Relaxed structures from a DFT study of the etch step (*Ge)(*Si)(*SiH)GeF + HF(g) + H2O(g) → (*Si)(*SiH)GeF2 + *GeH + H2O(g) (HF breaking the Ge-Ge back bond, with H2O as the proton's relay) on Si0.5Ge0.5(100)-(2×1), with one H on each dimer atom

They can include metastable forms, forms that only their symmetry keeps from distorting, and reference structures, such as a clean host or a free molecule. Many lattices were held, and may come from another functional. Learned potentials proposed many of the starting structures, and made any amorphous part.

A slab (2 F, 28 Ge, 26 H, 1 O and 28 Si atoms), relaxed in r2SCAN+rVV10 with the first 32 atoms held:
85
Lattice="11.0667 0 0 0 11.0667 0 0 0 27.5" pbc="T T F"
H 3.598 0.842 6.015
H 9.121 0.841 6.005
H 4.704 1.916 6.021
H 10.257 1.954 6.036
H 0.807 3.582 6.037
H 6.372 3.599 6.017
H 1.93 4.685 6.029
H 7.483 4.721 6.046
H 9.133 6.326 6.044
H 3.584 6.371 6
H 4.724 7.489 6.036
H 10.237 7.505 6.044
H 0.831 9.102 6.049
H 6.342 9.119 6.042
H 1.928 10.234 6.017
H 7.467 10.225 6.018
Ge 2.767 0 6.959
Ge 8.3 0 6.959
Si 0 2.767 6.959
Ge 5.533 2.767 6.959
Ge 2.767 5.533 6.959
Si 8.3 5.533 6.959
Si 0 8.3 6.959
Si 5.533 8.3 6.959
Si 1.383 1.383 8.343
Ge 6.917 1.383 8.343
Si 4.15 4.15 8.343
Ge 9.683 4.15 8.343
Si 1.383 6.917 8.343
Si 6.917 6.917 8.343
Ge 4.15 9.683 8.343
Ge 9.683 9.683 8.343
Si 2.724 2.809 9.671
Si 0.057 5.515 9.703
Ge 5.532 5.535 9.728
Ge 2.755 8.279 9.75
Si 8.254 8.3 9.687
Si 5.547 11.044 9.717
Ge 11.065 0.047 9.765
Ge 8.331 2.743 9.791
Ge 4.115 1.386 10.988
Ge 9.663 6.898 10.988
Si 1.381 4.139 11.13
Si 6.933 4.165 11.071
Si 1.399 9.706 11.068
Si 9.715 1.4 11.234
Ge 4.163 6.921 11.238
Ge 6.89 9.649 11.171
Ge 5.532 2.772 12.376
Si 8.279 5.545 12.368
Ge 11.042 8.334 12.372
Si 2.767 11.06 12.372
Si 0.048 2.781 12.559
Ge 2.746 5.485 12.64
Ge 8.319 11.05 12.618
Si 5.539 8.29 12.675
Si 1.451 1.317 13.811
Ge 9.644 4.228 13.844
Ge 6.828 1.421 13.931
Si 6.991 6.814 13.875
Ge 1.278 6.977 13.934
Si 9.748 9.619 13.908
Si 4.098 9.788 13.86
Ge 4.251 4.074 13.982
Ge 2.178 8.962 15.043
Si 4.996 0.462 15.141
Si 10.512 6.051 15.136
Ge 8.79 7.791 15.14
Si 0.43 10.671 15.051
Ge 3.251 2.179 15.163
Ge 7.809 3.286 15.152
Si 6.11 5.041 15.157
F 4.201 6.977 15.517
H 3.702 6.576 16.271
H 5.354 0.046 16.526
H 10.868 5.645 16.533
H 0.128 11.045 16.462
H 2.806 2.521 16.605
H 8.256 2.909 16.584
H 5.863 5.356 16.588
H 8.375 8.16 16.58
F 2.43 8.719 16.82
H 2.097 5.629 17.171
O 2.838 6.198 17.411
H 2.468 7.102 17.483

A slab (2 F, 28 Ge, 26 H, 1 O and 28 Si atoms), relaxed in r2SCAN+rVV10 with the first 32 atoms held:
85
Lattice="11.0667 0 0 0 11.0667 0 0 0 27.5" pbc="T T F"
H 3.598 0.842 6.015
H 9.121 0.841 6.005
H 4.704 1.916 6.021
H 10.257 1.954 6.036
H 0.807 3.582 6.037
H 6.372 3.599 6.017
H 1.93 4.685 6.029
H 7.483 4.721 6.046
H 9.133 6.326 6.044
H 3.584 6.371 6
H 4.724 7.489 6.036
H 10.237 7.505 6.044
H 0.831 9.102 6.049
H 6.342 9.119 6.042
H 1.928 10.234 6.017
H 7.467 10.225 6.018
Ge 2.767 0 6.959
Ge 8.3 0 6.959
Si 0 2.767 6.959
Ge 5.533 2.767 6.959
Ge 2.767 5.533 6.959
Si 8.3 5.533 6.959
Si 0 8.3 6.959
Si 5.533 8.3 6.959
Si 1.383 1.383 8.343
Ge 6.917 1.383 8.343
Si 4.15 4.15 8.343
Ge 9.683 4.15 8.343
Si 1.383 6.917 8.343
Si 6.917 6.917 8.343
Ge 4.15 9.683 8.343
Ge 9.683 9.683 8.343
Si 2.729 2.803 9.663
Si 0.045 5.521 9.703
Ge 5.533 5.532 9.727
Ge 2.759 8.273 9.745
Si 8.26 8.301 9.69
Si 5.544 11.057 9.718
Ge 11.06 0.046 9.768
Ge 8.333 2.74 9.798
Ge 4.136 1.418 11.004
Ge 9.651 6.89 11.015
Si 1.351 4.108 11.099
Si 6.933 4.17 11.074
Si 1.415 9.71 11.059
Si 9.714 1.391 11.247
Ge 4.159 6.915 11.237
Ge 6.908 9.676 11.156
Si 2.767 0.016 12.357
Ge 5.579 2.772 12.416
Si 8.273 5.52 12.4
Ge 11.065 8.349 12.382
Si 0.025 2.788 12.574
Ge 2.768 5.39 12.589
Si 5.574 8.296 12.63
Ge 8.317 11.06 12.655
Si 1.46 1.335 13.813
Ge 1.113 6.719 13.81
Si 4.177 9.84 13.784
Ge 9.549 4.144 13.894
Si 6.995 6.842 13.866
Si 9.76 9.597 13.93
Ge 6.899 1.484 14.01
Ge 4.255 4.051 14.004
H 1.997 7.647 14.928
Si 5.034 0.485 15.126
Si 0.407 10.718 15.075
Ge 3.258 2.168 15.187
Si 10.417 5.959 15.192
Ge 8.789 7.776 15.161
Ge 2.361 9.258 15.214
Ge 7.628 3.453 15.274
Si 5.597 5.577 15.261
F 4.409 6.772 15.443
H 0.098 0.037 16.48
H 5.338 11.064 16.5
H 2.81 2.5 16.623
H 8.313 2.862 16.556
H 10.842 5.593 16.564
H 8.36 8.169 16.589
H 5.872 5.382 16.704
H 3.128 6.404 16.726
F 2.815 9.069 16.905
O 2.309 6.18 17.189
H 2.202 6.913 17.804

A slab (2 F, 28 Ge, 26 H, 1 O and 28 Si atoms), relaxed in r2SCAN+rVV10 with the first 32 atoms held:
85
Lattice="11.0667 0 0 0 11.0667 0 0 0 27.5" pbc="T T F"
H 3.598 0.842 6.015
H 9.121 0.841 6.005
H 4.704 1.916 6.021
H 10.257 1.954 6.036
H 0.807 3.582 6.037
H 6.372 3.599 6.017
H 1.93 4.685 6.029
H 7.483 4.721 6.046
H 9.133 6.326 6.044
H 3.584 6.371 6
H 4.724 7.489 6.036
H 10.237 7.505 6.044
H 0.831 9.102 6.049
H 6.342 9.119 6.042
H 1.928 10.234 6.017
H 7.467 10.225 6.018
Ge 2.767 0 6.959
Ge 8.3 0 6.959
Si 0 2.767 6.959
Ge 5.533 2.767 6.959
Ge 2.767 5.533 6.959
Si 8.3 5.533 6.959
Si 0 8.3 6.959
Si 5.533 8.3 6.959
Si 1.383 1.383 8.343
Ge 6.917 1.383 8.343
Si 4.15 4.15 8.343
Ge 9.683 4.15 8.343
Si 1.383 6.917 8.343
Si 6.917 6.917 8.343
Ge 4.15 9.683 8.343
Ge 9.683 9.683 8.343
Si 2.734 2.78 9.666
Si 0.051 5.515 9.7
Ge 5.536 5.542 9.723
Ge 2.756 8.283 9.747
Si 8.243 8.306 9.693
Si 5.541 11.046 9.727
Ge 0.006 0.048 9.767
Ge 8.336 2.742 9.793
Ge 4.115 1.372 11.024
Ge 9.66 6.908 10.985
Si 1.365 4.091 11.09
Si 6.938 4.174 11.061
Si 1.417 9.717 11.072
Si 9.722 1.397 11.237
Ge 4.155 6.92 11.233
Ge 6.88 9.661 11.196
Ge 5.539 2.797 12.37
Si 8.277 5.556 12.365
Ge 11.056 8.345 12.35
Si 2.76 11.05 12.433
Si 0.04 2.778 12.577
Ge 2.741 5.412 12.552
Ge 8.339 11.059 12.635
Si 5.512 8.295 12.705
Ge 1.229 6.847 13.785
Si 1.458 1.34 13.861
Ge 6.866 1.477 13.915
Ge 9.642 4.256 13.855
Si 6.995 6.836 13.874
Si 9.775 9.6 13.912
Si 4.134 9.841 13.945
Ge 4.231 4.087 13.967
H 2.229 7.801 14.485
Si 6.066 5.085 15.141
Ge 8.814 7.778 15.143
Si 0.352 10.748 15.121
Si 5.073 0.546 15.154
Ge 3.28 2.217 15.201
Ge 7.796 3.346 15.166
Si 10.542 6.048 15.161
Ge 2.391 9.512 15.645
F 2.855 5.726 16.253
H 10.948 0.174 16.447
H 5.5 0.141 16.518
H 5.738 5.49 16.536
H 10.928 5.649 16.54
H 2.668 6.642 16.511
H 2.856 2.584 16.632
H 8.216 2.974 16.606
H 8.397 8.166 16.578
O 2.333 8.102 16.812
F 2.925 10.63 16.952
H 2.577 8.444 17.682

A slab (2 F, 28 Ge, 26 H, 1 O and 28 Si atoms), relaxed in r2SCAN+rVV10 with the first 32 atoms held:
85
Lattice="11.0667 0 0 0 11.0667 0 0 0 27.5" pbc="T T F"
H 3.598 0.842 6.015
H 9.121 0.841 6.005
H 4.704 1.916 6.021
H 10.257 1.954 6.036
H 0.807 3.582 6.037
H 6.372 3.599 6.017
H 1.93 4.685 6.029
H 7.483 4.721 6.046
H 9.133 6.326 6.044
H 3.584 6.371 6
H 4.724 7.489 6.036
H 10.237 7.505 6.044
H 0.831 9.102 6.049
H 6.342 9.119 6.042
H 1.928 10.234 6.017
H 7.467 10.225 6.018
Ge 2.767 0 6.959
Ge 8.3 0 6.959
Si 0 2.767 6.959
Ge 5.533 2.767 6.959
Ge 2.767 5.533 6.959
Si 8.3 5.533 6.959
Si 0 8.3 6.959
Si 5.533 8.3 6.959
Si 1.383 1.383 8.343
Ge 6.917 1.383 8.343
Si 4.15 4.15 8.343
Ge 9.683 4.15 8.343
Si 1.383 6.917 8.343
Si 6.917 6.917 8.343
Ge 4.15 9.683 8.343
Ge 9.683 9.683 8.343
Si 2.733 2.782 9.664
Si 0.05 5.517 9.7
Ge 5.532 5.544 9.722
Ge 2.753 8.285 9.747
Si 8.247 8.305 9.696
Si 5.544 11.045 9.727
Ge 0.007 0.046 9.768
Ge 8.337 2.739 9.791
Ge 4.114 1.371 11.019
Ge 9.668 6.913 10.994
Si 1.357 4.088 11.086
Si 6.941 4.178 11.052
Si 1.415 9.716 11.079
Si 9.721 1.392 11.237
Ge 4.15 6.923 11.232
Ge 6.884 9.662 11.196
Ge 5.546 2.793 12.355
Si 8.276 5.557 12.36
Ge 11.059 8.351 12.376
Si 2.76 11.053 12.432
Ge 2.726 5.417 12.543
Si 0.034 2.776 12.576
Ge 8.348 11.052 12.642
Si 5.514 8.295 12.698
Ge 1.232 6.848 13.811
Si 1.448 1.333 13.86
Ge 6.874 1.482 13.907
Ge 4.23 4.085 13.939
Ge 9.639 4.261 13.852
Si 6.999 6.842 13.862
Si 9.769 9.595 13.946
Si 4.143 9.846 13.937
H 2.259 7.736 14.541
Si 5.085 0.553 15.141
Si 6.061 5.091 15.117
Ge 3.284 2.215 15.179
Ge 7.791 3.352 15.16
Si 10.527 6.045 15.172
Ge 8.796 7.772 15.173
Si 0.346 10.751 15.15
Ge 2.422 9.576 15.654
H 5.51 0.151 16.507
H 10.95 0.233 16.454
H 5.705 5.493 16.508
H 10.924 5.61 16.536
H 2.87 2.595 16.613
H 8.197 2.984 16.605
H 8.308 8.143 16.583
F 2.455 8.198 16.78
F 2.936 10.728 16.915
H 0.792 8.226 17.537
O 10.911 8.424 17.485
H 10.733 9.013 18.225

A slab (2 F, 28 Ge, 26 H, 1 O and 28 Si atoms), relaxed in r2SCAN+rVV10 with the first 32 atoms held:
85
Lattice="11.0667 0 0 0 11.0667 0 0 0 27.5" pbc="T T F"
H 3.598 0.842 6.015
H 9.121 0.841 6.005
H 4.704 1.916 6.021
H 10.257 1.954 6.036
H 0.807 3.582 6.037
H 6.372 3.599 6.017
H 1.93 4.685 6.029
H 7.483 4.721 6.046
H 9.133 6.326 6.044
H 3.584 6.371 6
H 4.724 7.489 6.036
H 10.237 7.505 6.044
H 0.831 9.102 6.049
H 6.342 9.119 6.042
H 1.928 10.234 6.017
H 7.467 10.225 6.018
Ge 2.767 0 6.959
Ge 8.3 0 6.959
Si 0 2.767 6.959
Ge 5.533 2.767 6.959
Ge 2.767 5.533 6.959
Si 8.3 5.533 6.959
Si 0 8.3 6.959
Si 5.533 8.3 6.959
Si 1.383 1.383 8.343
Ge 6.917 1.383 8.343
Si 4.15 4.15 8.343
Ge 9.683 4.15 8.343
Si 1.383 6.917 8.343
Si 6.917 6.917 8.343
Ge 4.15 9.683 8.343
Ge 9.683 9.683 8.343
Si 2.724 2.804 9.673
Si 0.055 5.513 9.703
Ge 5.534 5.534 9.726
Ge 2.755 8.28 9.746
Si 8.258 8.3 9.689
Si 5.548 11.046 9.718
Ge 11.064 0.046 9.766
Ge 8.331 2.741 9.791
Ge 4.115 1.382 10.996
Ge 9.665 6.896 10.992
Si 1.367 4.124 11.128
Si 6.936 4.166 11.069
Si 1.401 9.706 11.066
Si 9.711 1.397 11.236
Ge 4.171 6.93 11.229
Ge 6.901 9.661 11.172
Ge 5.533 2.778 12.376
Si 8.272 5.548 12.369
Ge 11.05 8.332 12.371
Si 2.77 11.048 12.381
Si 0.033 2.769 12.574
Ge 2.74 5.486 12.604
Ge 8.327 11.057 12.643
Si 5.55 8.303 12.664
Si 1.45 1.303 13.818
Ge 6.821 1.438 13.95
Ge 9.631 4.234 13.853
Si 6.998 6.84 13.871
Ge 1.279 6.949 13.919
Si 9.761 9.605 13.923
Si 4.119 9.786 13.87
Ge 4.229 4.088 13.96
Ge 2.208 8.907 15.032
Si 4.981 0.48 15.148
Si 6.069 5.086 15.135
Si 10.527 6.039 15.144
Ge 8.809 7.772 15.149
Si 0.462 10.635 15.064
Ge 3.242 2.197 15.153
Ge 7.776 3.325 15.172
F 5.763 8.455 16.011
H 5.316 0.104 16.55
H 5.724 5.482 16.531
H 10.885 5.629 16.532
H 0.173 10.997 16.483
H 2.795 2.538 16.593
H 8.194 2.974 16.62
H 8.429 8.134 16.598
F 2.526 8.534 16.781
H 5.413 8.291 16.913
H 3.785 8.188 17.839
O 4.688 8.037 18.19
H 4.833 8.717 18.854

A slab (2 F, 28 Ge, 26 H, 1 O and 28 Si atoms), relaxed in r2SCAN+rVV10 with the first 32 atoms held:
85
Lattice="11.0667 0 0 0 11.0667 0 0 0 27.5" pbc="T T F"
H 3.598 0.842 6.015
H 9.121 0.841 6.005
H 4.704 1.916 6.021
H 10.257 1.954 6.036
H 0.807 3.582 6.037
H 6.372 3.599 6.017
H 1.93 4.685 6.029
H 7.483 4.721 6.046
H 9.133 6.326 6.044
H 3.584 6.371 6
H 4.724 7.489 6.036
H 10.237 7.505 6.044
H 0.831 9.102 6.049
H 6.342 9.119 6.042
H 1.928 10.234 6.017
H 7.467 10.225 6.018
Ge 2.767 0 6.959
Ge 8.3 0 6.959
Si 0 2.767 6.959
Ge 5.533 2.767 6.959
Ge 2.767 5.533 6.959
Si 8.3 5.533 6.959
Si 0 8.3 6.959
Si 5.533 8.3 6.959
Si 1.383 1.383 8.343
Ge 6.917 1.383 8.343
Si 4.15 4.15 8.343
Ge 9.683 4.15 8.343
Si 1.383 6.917 8.343
Si 6.917 6.917 8.343
Ge 4.15 9.683 8.343
Ge 9.683 9.683 8.343
Si 2.722 2.81 9.67
Si 0.055 5.514 9.707
Ge 5.53 5.534 9.725
Ge 2.75 8.28 9.746
Si 8.265 8.298 9.69
Si 5.553 11.045 9.718
Ge 11.063 0.044 9.767
Ge 8.333 2.738 9.792
Ge 4.117 1.388 10.982
Ge 9.674 6.902 11.003
Si 1.364 4.122 11.134
Si 6.935 4.166 11.063
Si 1.393 9.7 11.071
Si 9.714 1.396 11.241
Ge 4.155 6.92 11.227
Ge 6.918 9.664 11.172
Ge 5.536 2.775 12.369
Si 8.276 5.544 12.362
Ge 11.054 8.332 12.406
Si 2.763 11.065 12.357
Si 0.035 2.764 12.583
Ge 2.725 5.482 12.622
Si 5.549 8.298 12.635
Ge 8.346 11.052 12.659
Si 1.447 1.284 13.829
Si 6.989 6.838 13.847
Si 4.117 9.792 13.81
Ge 6.826 1.436 13.944
Ge 9.631 4.239 13.857
Ge 4.225 4.072 13.957
Ge 1.276 6.946 13.968
Si 9.774 9.607 13.969
Ge 2.266 8.904 15.042
Si 4.992 0.456 15.127
Si 6.062 5.083 15.12
Si 0.494 10.62 15.119
Ge 3.249 2.174 15.155
Ge 7.774 3.325 15.17
Si 10.492 6.045 15.173
Ge 8.77 7.779 15.165
H 5.342 0.023 16.509
H 5.717 5.498 16.511
H 0.218 11.047 16.516
H 2.818 2.518 16.6
H 8.183 2.985 16.621
H 10.831 5.589 16.551
H 8.287 8.134 16.581
F 2.929 8.53 16.681
F 10.945 8.366 17.234
H 0.491 7.87 17.811
H 2.326 7.556 17.967
H 1.648 6.235 18.419
O 1.628 7.189 18.545

A slab (2 F, 28 Ge, 26 H, 1 O and 28 Si atoms), relaxed in r2SCAN+rVV10 with the first 32 atoms held:
85
Lattice="11.0667 0 0 0 11.0667 0 0 0 27.5" pbc="T T F"
H 3.598 0.842 6.015
H 9.121 0.841 6.005
H 4.704 1.916 6.021
H 10.257 1.954 6.036
H 0.807 3.582 6.037
H 6.372 3.599 6.017
H 1.93 4.685 6.029
H 7.483 4.721 6.046
H 9.133 6.326 6.044
H 3.584 6.371 6
H 4.724 7.489 6.036
H 10.237 7.505 6.044
H 0.831 9.102 6.049
H 6.342 9.119 6.042
H 1.928 10.234 6.017
H 7.467 10.225 6.018
Ge 2.767 0 6.959
Ge 8.3 0 6.959
Si 0 2.767 6.959
Ge 5.533 2.767 6.959
Ge 2.767 5.533 6.959
Si 8.3 5.533 6.959
Si 0 8.3 6.959
Si 5.533 8.3 6.959
Si 1.383 1.383 8.343
Ge 6.917 1.383 8.343
Si 4.15 4.15 8.343
Ge 9.683 4.15 8.343
Si 1.383 6.917 8.343
Si 6.917 6.917 8.343
Ge 4.15 9.683 8.343
Ge 9.683 9.683 8.343
Si 2.724 2.808 9.672
Si 0.057 5.514 9.703
Ge 5.533 5.535 9.728
Ge 2.755 8.279 9.75
Si 8.255 8.299 9.687
Si 5.547 11.043 9.717
Ge 11.065 0.046 9.765
Ge 8.33 2.743 9.791
Ge 4.116 1.384 10.989
Ge 9.665 6.896 10.989
Si 1.38 4.137 11.132
Si 6.934 4.165 11.072
Si 1.399 9.706 11.067
Si 9.713 1.4 11.233
Ge 4.163 6.921 11.238
Ge 6.891 9.649 11.172
Ge 5.532 2.772 12.377
Si 8.28 5.545 12.369
Ge 11.043 8.334 12.371
Si 2.767 11.059 12.373
Si 0.046 2.779 12.56
Ge 2.745 5.488 12.639
Ge 8.319 11.051 12.62
Si 5.538 8.291 12.676
Si 1.449 1.316 13.811
Ge 9.644 4.227 13.847
Ge 6.828 1.422 13.933
Si 6.992 6.815 13.875
Ge 1.279 6.981 13.935
Si 9.748 9.618 13.908
Si 4.096 9.787 13.863
Ge 4.248 4.076 13.98
Si 4.994 0.463 15.141
Si 10.516 6.051 15.136
Ge 8.792 7.789 15.141
Ge 2.176 8.963 15.051
Si 0.428 10.672 15.053
Ge 3.25 2.181 15.161
Ge 7.808 3.287 15.155
Si 6.11 5.041 15.155
F 4.213 6.996 15.504
H 3.73 6.588 16.264
H 5.35 0.049 16.528
H 10.872 5.646 16.533
H 0.119 11.053 16.462
H 2.805 2.522 16.604
H 8.247 2.916 16.591
H 5.859 5.358 16.586
H 8.377 8.159 16.581
F 2.425 8.705 16.826
H 2.167 5.59 17.185
O 2.887 6.19 17.413
H 2.486 7.079 17.487

A slab (2 F, 28 Ge, 26 H, 1 O and 28 Si atoms), relaxed in r2SCAN+rVV10 with the first 32 atoms held:
85
Lattice="11.0667 0 0 0 11.0667 0 0 0 27.5" pbc="T T F"
H 3.598 0.842 6.015
H 9.121 0.841 6.005
H 4.704 1.916 6.021
H 10.257 1.954 6.036
H 0.807 3.582 6.037
H 6.372 3.599 6.017
H 1.93 4.685 6.029
H 7.483 4.721 6.046
H 9.133 6.326 6.044
H 3.584 6.371 6
H 4.724 7.489 6.036
H 10.237 7.505 6.044
H 0.831 9.102 6.049
H 6.342 9.119 6.042
H 1.928 10.234 6.017
H 7.467 10.225 6.018
Ge 2.767 0 6.959
Ge 8.3 0 6.959
Si 0 2.767 6.959
Ge 5.533 2.767 6.959
Ge 2.767 5.533 6.959
Si 8.3 5.533 6.959
Si 0 8.3 6.959
Si 5.533 8.3 6.959
Si 1.383 1.383 8.343
Ge 6.917 1.383 8.343
Si 4.15 4.15 8.343
Ge 9.683 4.15 8.343
Si 1.383 6.917 8.343
Si 6.917 6.917 8.343
Ge 4.15 9.683 8.343
Ge 9.683 9.683 8.343
Si 2.721 2.809 9.672
Si 0.054 5.514 9.706
Ge 5.532 5.533 9.726
Ge 2.752 8.279 9.746
Si 8.261 8.299 9.689
Si 5.548 11.046 9.716
Ge 11.064 0.047 9.766
Ge 8.333 2.743 9.791
Ge 4.119 1.39 10.986
Ge 9.67 6.9 10.999
Si 1.368 4.129 11.135
Si 6.934 4.164 11.07
Si 1.395 9.703 11.066
Si 9.717 1.404 11.238
Ge 4.151 6.911 11.23
Ge 6.906 9.664 11.166
Ge 5.528 2.783 12.377
Si 8.276 5.545 12.369
Ge 11.061 8.326 12.389
Si 2.763 11.065 12.36
Si 0.037 2.776 12.585
Ge 2.73 5.473 12.637
Si 5.541 8.293 12.636
Ge 8.331 11.065 12.634
Si 1.46 1.306 13.826
Si 4.115 9.788 13.817
Ge 6.824 1.438 13.939
Ge 9.627 4.239 13.87
Si 6.977 6.832 13.853
Si 9.759 9.617 13.916
Ge 4.219 4.064 13.98
Ge 1.273 6.941 13.964
Ge 2.225 8.925 15.014
Si 4.997 0.448 15.126
Si 6.054 5.079 15.137
Ge 8.775 7.796 15.131
Si 0.466 10.636 15.061
Ge 3.259 2.164 15.178
Ge 7.768 3.324 15.177
Si 10.494 6.058 15.17
F 2.466 5.131 16.146
H 5.36 0.01 16.503
H 5.722 5.502 16.528
H 0.189 10.992 16.484
H 2.829 2.454 16.627
H 8.187 2.976 16.624
H 10.798 5.674 16.577
H 8.34 8.177 16.564
F 2.706 8.673 16.748
H 2.486 5.616 16.999
H 2.602 7.373 17.789
O 2.533 6.487 18.205
H 1.703 6.486 18.691
